Computed values

Formula & System & Method & Remark & Overall reaction energy per atom removed [eV] \\
\hline
SnF$_{4}$ (001) & reaction Sn* + 4 F* + 4 Hacac(g) → Sn vacancy + Sn(acac)4(g) + 4 HF(g) at a top Sn atom (originally bonded to 6 F), lateral cell area of 1.65 nm² & HSE06-D3(BJ)//r²SCAN+rVV10 & r2SCAN+rVV10 missed its lab check on which materials etch & 4.52 \\